Task: estimate the r2SCAN+rVV10 result for the (123) surface of Ag2CdSnTe4 (I-4) (remark: may be polar).
Answer: surface energy 0.46 J/m²

Q: What does r2SCAN give for the (11-20) surface of Tb3Pt2In3 (P-62m)?
A: The surface energy is 1.22 J/m².